Simulation summary

Calculations on N_O–Nb_Sn in tetragonal rutile SnO₂ (charge 0, Cs symmetry) with HSE06 at r2SCAN's lattice yield a bond length N-Nb (at the defect) of 1.851 Å.